First-principles data

## a-InGaZnO4 cooled at a rate of 270 × 10¹² K/s, O vacancy holding one H (charge 0; as H on metal; the missing O was bonded to 1 In, 1 Ga and 2 Zn; nearest metals Ga at 1.8 Å, Zn at 2.1 Å, In at 2.4 Å, Zn at 2.6 Å and Ga at 2.6 Å)
r²SCAN results
remark: not checked against measurements; a learned potential made the glass; this form is never the stable one in HSE06
rms EPR linewidth ΔB_rms (whole pattern, In, Ga and H hyperfine structure): 168.8 mT
square root of the second central moment of the full EPR spectrum due to In, Ga and H hyperfine interactions without the nucleus contributing most: 46.0 mT
participation ratio P of the spin distribution (~170-atom cell, whole cell = 1): 0.051